Computed values

| Compound | Symmetry | Case | Method | Remark | Result |
|---|---|---|---|---|---|
| beta-Si3N4 | P63/m | vacancy of N next to a vacancy of Si, charge +1, spin 1, on the N site with 3 Si at a mean 1.73 Å, about C1 symmetry | r2SCAN on HSE06 geometries | - | net spin on all the N atoms 1.97 electrons; net spin on all the Si atoms 0.03 electrons |
| disilicon dinitride oxide | Cmc21 | P substituting for Si, charge 0, spin 1/2, about C1 symmetry | DD-PBE0 on HSE06 geometries | this charge is never the stable one | net spin on all the N atoms 0.30 electrons; net spin on all the O atoms 0.19 electrons; net spin on all the P atoms 0.47 electrons; net spin on all the Si atoms 0.05 electrons |